Computed values

Crystal, Space group, System, Theory, Remark, Result, observed
cubic Hf2RuCu, Fm-3m, -, optB88-vdW, -, V/N 17.1 Å^3/atom, -
double perovskite Sr2AlTaO6, Fm-3m, under biaxial strain of +2% in the (110) plane, optB88-vdW, -, V/N 12.3 Å^3/atom, -
rhombohedral Ni5AuSn6, R-3, under 8 GPa pressure, PET-OMat-S (machine-learned potential), without LO-TO splitting, ω_max(Γ) 280 cm^-1, -
SrMgPdGe2, I-4m2, -, PBEsol, -, minimum optical phonon frequency ω_min at the Γ point (imaginary modes negative) 87.79 cm^-1; phonon contribution to the basal-plane electrical resistivity at 300 K 15.78 μΩ·cm; phonon contribution to the c-axis resistivity at 300 K 17.79 μΩ·cm; electron-phonon coupling strength λ 0.265; conduction-electron mean free path at 300 K 11.95 nm, -
Hf2SSe2Te, P3m1, on the lattice of Ge2SSe2Te, rev-vdW-DF2, -, DOS within ~0.2 eV of EF 0.243 states/eV per atom, -
trigonal Pb2MgI6, P-31m, -, DSH, -, calculated energy gap 3.86 eV, -
NaBiS2, R-3m, -, PBEsol, -, density ρ 5.240 g cm⁻³; avg. NN distance rNN 2.841 Å; a-axis lattice constant 4.014 Å; c 20.17 Å; mean bond length between the Bi site and its 6 nearest neighbours 2.819 Å, -
hexagonal LaAgSb, P63/mmc, -, r2SCAN, -, "DOS within ~0.2 eV of EF 0.807 states/eV per atom; free-carrier plasma energy averaged over all directions 3.030 eV; ħω_p,ab 2.918 eV; unscreened plasma frequency along c 3.243 eV; orientationally averaged ρλ figure of merit 18.12 10⁻¹⁶ Ω m²; product of resistivity and electron mean free path in the ab plane 21.18 10⁻¹⁶ Ω m²", -
TiCoCuAl, Pmmm, -, EAM (force field), doubtful: it relaxed to a cell whose proportions differ from the given one's by over 8%, V/N 14.3 Å^3/atom, -
hexagonal KAgTe, P-6m2, -, vdW-DF3-opt2, -, G_VRH 14.47 GPa; Young's modulus E in the Hill approximation 36.90 GPa; C11 75.55 GPa; C12 37.47 GPa; C13 8.16 GPa, -
Sc3Pt2In, P4/mmm, -, HSE06, -, E_f -1.10 eV per atom, -
trigonal Mg2GeO4, P-3m1, -, rigid-ion Morse (force field), -, G_VRH 47.99 GPa; Young's modulus E in the Hill approximation 125.4 GPa; C11 146.3 GPa; C12 79.88 GPa; C13 62.09 GPa; C33 308.1 GPa, "Mg2GeO4 (spinel, Fd-3m): shear modulus = 110 GPa (single crystal, 298 K)"
HfZrMn4, F-43m, +1% uniaxial strain along [110], PET-OMat-S (machine-learned potential), without LO-TO splitting, ω_max(Γ) 310 cm^-1, -
rhombohedral SbInSe3, R3c, -, EV93, doubtful, "relative permittivity εr (electronic contribution, averaged over directions) 14.19; directionally averaged long-wavelength refractive index 3.768", -
orthorhombic ScZnRhO4, Imma, -, PBEsol, doubtful, static dielectric constant 15.6, -
monoclinic ZrTeSe4, C2/m, -, SCAN+rVV10, -, calculated smallest direct gap 0.680 eV, -